HSE06 gives HgCdZn$_2$S$_3$Se (Pm) a volume of 23.5 Å3/atom. HSE06 predicts that BiTl$_2$CsF$_6$ (R3) (remark: doubtful: two programs disagree under PBEsol) has a volume of 23.7 Å3/atom. LDA predicts that tin(II) bromide (C2/m) (+0.75% uniaxial strain along [100]) has a volume of 29.3 Å3/atom. HSE06 gives NiZnGe (Pmmm) a volume of 15.0 Å3/atom. HSE06 predicts that AgPtBa$_6$ (Amm2) has a volume of 49.3 Å3/atom. r2SCAN+D3(BJ) gives ZrHgCu$_2$Se$_2$Te$_2$ (Fmm2) (+2% biaxial strain in the (100) plane) a volume of 27.2 Å3/atom. MACE-MPA-0 (machine-learned potential) predicts that Sn$_2$Al$_3$PtY$_3$ (P$\bar{6}$2m) has a volume of 22.3 Å3/atom. HSE06 predicts that ZnV$_3$C$_2$ (P6$_3$/mmc) has a volume of 10.7 Å3/atom. SCAN gives NbHfN$_2$ (Pmma) a volume of 11.1 Å3/atom. r²SCAN predicts that Pd2AgGa (P4/mmm) has a volume of 15.2 Å3/atom. PET-OMat-S (machine-learned potential) gives SnNi$_2$Pd (P4/mmm) a volume of 14.2 Å3/atom. PBEsol+D3 gives Al$_2$PSb (P3m1) (at 2 GPa) a volume of 23.5 Å3/atom. vdW-DF3-opt2 predicts that Mg$_3$Te$_2$S (Cc) (at 1.5 GPa) has a volume of 28.6 Å3/atom. PET-OMat-S (machine-learned potential) gives ZnCoRe$_2$ (P4mm) a volume of 13.7 Å3/atom. r2SCAN+SOC predicts that Pd$_2$SrSiP (I4mm) has a volume of 18.0 Å3/atom. PBEsol gives BeCdSSe (Pmn2$_1$) (+0.8% biaxial strain in the (001) plane) a volume of 20.6 Å3/atom.